DFT results

## gas-phase ion-pair formation e⁻ + Si(NH2)(OMe) → Si(NH2)⁺ + OCH3⁻ + e⁻
r2SCAN-D4//ωB97X-D3(BJ) results
remark: not checked against measurements
thermodynamic energy threshold E_thr at 0 K: 9.97 eV

## gas-phase dissociative ionization e⁻ + BH2(tBu) → BH(tBu) + H⁺ + 2 e⁻
B2GP-PLYP-D3(BJ)//ωB97X-D3(BJ) results
remark: not checked against measurements
thermodynamic energy threshold E_thr at 0 K: 17.96 eV

## electron-attachment-induced cleavage of vapor-phase CH₂FCF₃ into neutral CF₃CHF and the atomic hydrogen anion, parent molecule: 1,1,1,2-tetrafluoroethane
PBE0-D3(BJ)//ωB97X-D3(BJ) results
remark: not checked against measurements
thermodynamic energy threshold E_thr at 0 K: 3.55 eV

## gas-phase dissociative ionization e⁻ + GaMe(NH3) → GaMe⁺ + NH3 + 2 e⁻
PBE0-D3(BJ)//ωB97X-D3(BJ) results
remark: not checked against measurements
thermodynamic energy threshold E_thr at 0 K: 8.05 eV

## the gas-phase dissociative electron attachment e⁻ + RhCl(CO)3 → Rh(CO)3 + Cl⁻
r2SCAN-D4//ωB97X-D3(BJ) results
remark: not checked against measurements
thermodynamic energy threshold E_thr at 0 K: 0.07 eV

## the gas-phase ion-pair formation e⁻ + InCl3(PH3) → InCl2(PH3)⁺ + Cl⁻ + e⁻
ωB97M-V//ωB97X-D3(BJ) results
remark: not checked against measurements
thermodynamic energy threshold E_thr at 0 K: 7.34 eV

## dissociative (e,2e) ionization of gas-phase Rh(PF₃)₄ to PF₃⁺ and neutral Rh(PF₃)₃
PBE0-D3(BJ)//ωB97X-D3(BJ) results
remark: not checked against measurements
thermodynamic energy threshold E_thr at 0 K: 12.56 eV

## the gas-phase ion-pair formation e⁻ + Te(NCO)2 → Te(NCO)⁺ + NCO⁻ + e⁻
CCSD(T)//ωB97X-D3(BJ) results
remark: not checked against measurements
thermodynamic energy threshold E_thr at 0 K: 7.69 eV

## gas-phase ion-pair formation e⁻ + SiCl2(OMe) → SiCl2⁻ + OCH3⁺ (rearranged) + e⁻
ωB97M-V//ωB97X-D3(BJ) results
remark: not checked against measurements
thermodynamic energy threshold E_thr at 0 K: 8.94 eV

## gas-phase ion-pair formation e⁻ + AsH2(SiMe3) → AsH(SiMe3)⁺ (rearranged) + H⁻ + e⁻
CCSD(T)//ωB97X-D3(BJ) results
remark: not checked against measurements
thermodynamic energy threshold E_thr at 0 K: 9.89 eV

## gas-phase dissociative electron attachment e⁻ + CH2Ph → Ph⁻ + CH2, parent molecule: benzyl radical
CCSD(T)//ωB97X-D3(BJ) results
remark: not checked against measurements
thermodynamic energy threshold E_thr at 0 K: 4.12 eV

## dissociative (e,2e) ionization of gas-phase Rh(SiH₃)(CO) to CO⁺ and neutral Rh(SiH₃)
PBE0-D3(BJ)//ωB97X-D3(BJ) results
remark: not checked against measurements
thermodynamic energy threshold E_thr at 0 K: 16.19 eV

## dissociative (e,2e) reaction of gas-phase RhOF leading to neutral RhO and the F⁺ ion
PBE0-D3(BJ)//ωB97X-D3(BJ) results
remark: not checked against measurements
thermodynamic energy threshold E_thr at 0 K: 21.43 eV

## gas-phase dissociative ionization e⁻ + GaCl2(NHtBu) → GaCl2 + NHtBu⁺ (rearranged) + 2 e⁻
B2GP-PLYP-D3(BJ)//ωB97X-D3(BJ) results
remark: not checked against measurements
thermodynamic energy threshold E_thr at 0 K: 8.46 eV

## gas-phase dissociative ionization e⁻ + ZrCpH2 → ZrCpH + H⁺ + 2 e⁻
PBE0-D3(BJ)//ωB97X-D3(BJ) results
remark: not checked against measurements
thermodynamic energy threshold E_thr at 0 K: 16.47 eV

## gas-phase dissociative ionization e⁻ + In(NEtMe)3 → In(NEtMe)2⁺ + NEtMe + 2 e⁻
B2GP-PLYP-D3(BJ)//ωB97X-D3(BJ) results
remark: not checked against measurements
thermodynamic energy threshold E_thr at 0 K: 8.34 eV

## gas-phase dissociative ionization e⁻ + Te(SiMe3)Cl → Te(SiMe3)⁺ + Cl + 2 e⁻
CCSD(T)//ωB97X-D3(BJ) results
remark: not checked against measurements
thermodynamic energy threshold E_thr at 0 K: 10.50 eV

## dissociative (e,2e) reaction of gas-phase SiFBrI₂ leading to neutral SiBrI₂ and the F⁺ ion
CCSD(T)//ωB97X-D3(BJ) results
remark: not checked against measurements
thermodynamic energy threshold E_thr at 0 K: 23.59 eV

## fragmentation of a free La(SH) molecule into La⁺ + SH⁻ by inelastic electron scattering
CCSD(T)//ωB97X-D3(BJ) results
remark: not checked against measurements; an atom's spin-orbit lowering may be too small
thermodynamic energy threshold E_thr at 0 K: 7.16 eV

## gas-phase ion-pair formation e⁻ + CuCl(C2Me2) → CuCl⁻ + MeC≡CMe⁺ + e⁻, C2Me2: 2-butyne
PBE0-D3(BJ)//ωB97X-D3(BJ) results
remark: not checked against measurements
thermodynamic energy threshold E_thr at 0 K: 9.54 eV

## the gas-phase dissociative ionization e⁻ + VOBr3 → VBr3 + O⁺ + 2 e⁻
ωB97M-V//ωB97X-D3(BJ) results
remark: not checked against measurements; unsure, as CCSD(T) disagrees; the double hybrid and the other functionals disagree
thermodynamic energy threshold E_thr at 0 K: 18.88 eV

## reaction BF(OH)(g) + e⁻ → B(OH)⁺(g) + F(g) + 2e⁻
CCSD(T)//ωB97X-D3(BJ) results
remark: not checked against measurements
thermodynamic energy threshold E_thr at 0 K: 14.74 eV

## the gas-phase dissociative ionization e⁻ + GeCl3(O2CH) → GeCl2(O2CH) + Cl⁺ + 2 e⁻
r2SCAN-D4//ωB97X-D3(BJ) results
remark: not checked against measurements
thermodynamic energy threshold E_thr at 0 K: 16.70 eV

## gas-phase dissociative ionization e⁻ + Zr(NMe2)2(OH) → Zr(NMe2)2⁺ + OH + 2 e⁻
ωB97M-V//ωB97X-D3(BJ) results
remark: not checked against measurements
thermodynamic energy threshold E_thr at 0 K: 11.08 eV